Q: What does r2SCAN+rVV10 on rev-vdW-DF2 geometries give for an ordered monolayer of the thiol C11H24OS (R-SH → RS* + ½ H2, R = 11-hydroxyundecyl) on clean Cu(100) (4.51 molecules per nm², 2 per cell) (remark: not checked against measurements)?
A: The φ (uncoated substrate) is 4.65 eV.

Q: What does BEEF-vdW on rev-vdW-DF2 geometries give for an ordered monolayer of the thiol C4H10S (R-SH → RS* + ½ H2, R = butyl) on clean Au(111) (4.58 molecules per nm², 1 per cell) (remark: not checked against measurements; without the herringbone reconstruction)?
A: The φ (uncoated substrate) is 5.34 eV.

Task: estimate the optB88-vdW on rev-vdW-DF2 geometries result for an ordered monolayer of the phosphonic acid C6H6F9O3P (R-PO(OH)2 → RPO3H* + ½ H2, R = 1H,1H,2H,2H-perfluorohexyl) on clean W(110) (2.83 molecules per nm², 1 per cell) (remark: not checked against measurements; noisy by about 0.05 eV).
Answer: φ (uncoated substrate) 5.08 eV